Computed values

According to r2SCAN+rVV10, Cs2 Te2 [P6₃/mmc] has a magnetic moment per atom of 0.00 μB per atom.
At the r2SCAN with spin-orbit coupling, self-consistent level, Ni4Ir [I4/mmm] shows a self-consistent r2SCAN magnetocrystalline anisotropy constant K of -1.36 MJ/m³ and a magnetocrystalline anisotropy energy (MAE) per magnetic atom from self-consistent r²SCAN calculations of -0.097 meV.
At the r²SCAN level, Ca1 Na1 P1 [F4̄3m] shows a mean atomic volume of 25.7 Å^3/atom.
According to r2SCAN+rVV10, the (201) surface of Cs2(N3)Cl [P4/mbm] has an E_surf of 0.29 J/m².
At the AFQMC on cohesion (with the RPA's size correction) level, Ga2AlN3 [Imm2] shows an AFQMC cohesive energy of 4.99 eV/atom and a proportion of the cohesion energy arising from correlation effects of 41.5 %.
At the r²SCAN level, a (010) slab of Be1 Ge2 N4 Zn1 [Pc] shows an IP of 5.65 eV.
At the r²SCAN level, Li1 Pt1 Zn3 [P2₁3] shows a mean atomic volume of 13.9 Å^3/atom.
According to r²SCAN, Mg4 P6 Rh7 [Im3̄m] has a compression modulus of 167 GPa.
At the r²SCAN level, Al1 Ge1 Mn2 [I4mm] shows a mean atomic volume of 15.5 Å^3/atom.
According to HSE06, cryolite-type sodium yttrium chloride has a calculated bandgap of 6.68 eV.
According to HSE06, hexagonal gadolinium indate has a calculated bandgap of 3.44 eV.
According to r²SCAN, spinel zinc rhodium oxide has a magnetic moment per atom of 0.00 μB per atom.